Simulation summary

According to PBEsol, AuAl3In2Se8 in P-4 (on the lattice of AgAl3In2Se8) has a hole mass (harmonic mean over directions) of 0.842 m_e and a median energy of the optical transitions of 4.442 eV.

According to r2SCAN, orthorhombic indium orthovanadate has a hole mass (harmonic mean over directions) of 1.430 m_e.